First-principles data

Within r2SCAN on HSE06 geometries, a Ga-site vacancy in wurtzite GaN [P6<sub>3</sub>mc] (charge -1, spin 1, about Cs symmetry, nucleus: Ga with 4 N at 1.87 to 2.01 Å, 4.68 Å from the atom with the most spin) (remark: the isotropic part lacks core polarization; in a test radical the isotropic part was over 25% off the all-electron value) is found to have a gallium-69 contact hyperfine constant of -9.95 MHz and a Ga-69 dipolar hyperfine constant A<sub>dip</sub> (A∥ = A<sub>iso</sub> + 2A_dip) of 0.67 MHz.
A Ga-site vacancy adjacent to F substituting for O in monoclinic Ga<sub>2</sub>O<sub>3</sub> (charge -1, spin 1/2, on the Ga site with 4 O at a mean 1.84 Å and the O site with 3 Ga at a mean 1.91 Å, about Cs symmetry, nucleus: Ga with 6 O at 1.91 to 2.09 Å, 1.97 Å from the atom with the most spin, mean of 2 alike) was studied in r2SCAN on HSE06 geometries (remark: the isotropic part lacks core polarization; in a test radical the isotropic part was over 25% off the all-electron value), where its gallium-69 contact hyperfine constant equals -90.3 MHz and its Ga-69 dipolar hyperfine constant A<sub>dip</sub> (A∥ = A<sub>iso</sub> + 2A_dip) equals -0.82 MHz.